Computed values

We ran DD-PBE0 on HSE06 geometries on a defect pair of substitutional vanadium on the Si site and substitutional F on the C site in 4H-SiC (4H polytype, charge +1, spin 3/2, on the hexagonal site of C and the quasi-cubic site of Si, about C1 symmetry, nucleus: V with 3 C at 2.00 to 2.04 Å and 1 F at 2.05 Å, part of the defect and with the most spin) (remark: this charge is never the stable one; a state with opposed spins is lower; the ground state is unsure) and found that its site spin magnetisation (Voronoi-cell integration) is 1.970 electrons.
We ran PBEsol on HSE06 geometries on the Sr–Sn complex (Sr<sub>Hf</sub>–Sn<sub>Hf</sub>) in m-HfO<sub>2</sub> (charge -1, spin 1/2, about C1 symmetry, nucleus: Hf with 7 O at 1.98 to 2.33 Å, 2.19 Å from the atom with the most spin) (remark: this charge is never the stable one) and found that its site spin magnetisation (Voronoi-cell integration) is -0.010 electrons.
When the Pt–Ga complex (Pt<sub>Si</sub>–Ga<sub>Si</sub>) in c-Si (charge 0, spin 1/2, about Cs symmetry, nucleus: Ga with 3 Si at 2.39 to 2.41 Å and 1 Pt at 2.50 Å, part of the defect, 2.5 Å from the atom with the most spin) is calculated with PBEsol on HSE06 geometries, the site spin magnetisation (Voronoi-cell integration) is 0.019 electrons.